DFT results

amorphous HfO₂ with 6.7 OH groups/nm², surface O atom (bonded to 2 Hf, and to Zr of the adsorbate; 1.4 Å below the adsorbate-free surface's top heavy atom) beside the adsorbed product of the step O-H* + Zr(NMe2)4 → O-Zr(NMe2)3* + HNMe2, coverage 0.84 per nm²
functional: HSE06 ΔSCF on r2SCAN+rVV10 geometries
remark: its lab check passed, but had no case like this; one small patch, and a learned potential made the glass; the product may have lower forms
core-level O 1s binding energy (from the vacuum level of the adsorbate-free surface, calibrated to one measured line): 534.42 eV
core-level O 1s binding-energy shift (relative to the substrate's own line): 0.07 eV